First-principles data

r2SCAN run on Cd6HgS6Se (R3m) finished: harmonic average of the effective mass of holes over crystal directions = 0.347 m_0
HSE06 run on tetragonal AgMg4Rb3Sb4 (No. 107) finished: harmonic average of the effective mass of holes over crystal directions = 0.290 m_0
rVV10 run on trigonal F2O6Sb2Ti (No. 147) (remark: doubtful) finished: harmonic average of the effective mass of holes over crystal directions = 3.050 m_0
LDA run on orthorhombic MgSeTe3Zn3 (No. 38) finished: harmonic average of the effective mass of holes over crystal directions = 0.215 m_0
TASK run on trigonal HfLuO6Sb (No. 149) (remark: doubtful) finished: harmonic average of the effective mass of holes over crystal directions = 2.851 m_0
OFR2 run on tetragonal Al2GaIn2N5 (No. 119) finished: harmonic average of the effective mass of holes over crystal directions = 0.335 m_0
r2SCAN+rVV10 run on triclinic Br4ClIIn2 (No. 1) (remark: doubtful) finished: harmonic average of the effective mass of holes over crystal directions = 1.531 m_0
PBEsol run on cubic perovskite CsF3Hg, under biaxial strain of -1.2% in the (111) plane (remark: doubtful) finished: harmonic average of the effective mass of holes over crystal directions = 0.844 m_0
WC run on CdHgZn2Se3Te (P1) (remark: doubtful: the gap is so narrow that the bands may be inverted) finished: harmonic average of the effective mass of holes over crystal directions = 0.072 m_0
r2SCAN run on MgCdZn2Se3S (Cm) finished: harmonic average of the effective mass of holes over crystal directions = 0.411 m_0, highest Γ-point phonon frequency of the simulation cell = 339.8 cm^-1, mixing energy relative to MgCdZn2Se4 and MgCdZn2S4 in the I-42m structure = 3.820 meV atom⁻¹
r2SCAN run on orthorhombic BiCa2MgSb (No. 36) finished: harmonic average of the effective mass of holes over crystal directions = 0.224 m_0
r2SCAN run on monoclinic BaSe3Sr5Te3 (No. 8) finished: harmonic average of the effective mass of holes over crystal directions = 0.456 m_0, highest Γ-point phonon frequency of the simulation cell = 151.3 cm^-1, mixing energy relative to Ba2SeTe and Sr2SeTe in the R-3m structure = 7.757 meV atom⁻¹
r2SCAN+rVV10 run on tetragonal GeMg2P4Sn (No. 82) finished: harmonic average of the effective mass of holes over crystal directions = 0.332 m_0
PBEsol+D3(BJ)-ATM run on tetragonal AgCuMgSe4Si (No. 82) finished: harmonic average of the effective mass of holes over crystal directions = 0.297 m_0, G_H = 17.85 GPa, aggregate Young's modulus Y (VRH) = 49.20 GPa, highest Γ-point phonon frequency of the simulation cell = 407.8 cm^-1, mixing energy relative to MgCu2SiSe4 and MgAg2SiSe4 in the I-42m structure = 0.928 meV atom⁻¹, Voigt-Reuss-Hill Poisson ratio ν_VRH = 0.379
r2SCAN run on tetragonal GeIn4P2S (No. 121) (remark: doubtful) finished: harmonic average of the effective mass of holes over crystal directions = 0.196 m_0
N12 run on Zn7Se2Te5 (R3m) finished: harmonic average of the effective mass of holes over crystal directions = 0.237 m_0
r2SCAN run on In2BP3 (I-4m2) finished: harmonic average of the effective mass of holes over crystal directions = 0.194 m_0
PBEsol run on triclinic F4In3LuO4 (No. 1) (remark: doubtful) finished: harmonic average of the effective mass of holes over crystal directions = 1.643 m_0
LDA run on ScInN2 (Pmn21) finished: harmonic average of the effective mass of holes over crystal directions = 1.119 m_0
r2SCAN run on trigonal As2Cd2CsK (No. 164) (remark: doubtful: the gap is so narrow that the bands may be inverted) finished: harmonic average of the effective mass of holes over crystal directions = 0.046 m_0
HSE06 run on NaH2SI (Pmma) (remark: doubtful) finished: harmonic average of the effective mass of holes over crystal directions = 1.173 m_0
HSE12s run on monoclinic AlBi2Ga4P2Sb (No. 8) finished: harmonic average of the effective mass of holes over crystal directions = 0.070 m_0, mixing energy relative to Ga4AlP2Sb3 and Ga4AlP2Bi3 in the Cm structure = 3.175 meV atom⁻¹
WC run on HfAuGa (F-43m) finished: harmonic average of the effective mass of holes over crystal directions = 0.762 m_0
TASK run on InGa3Sb4 (Pmm2) finished: harmonic average of the effective mass of holes over crystal directions = 0.070 m_0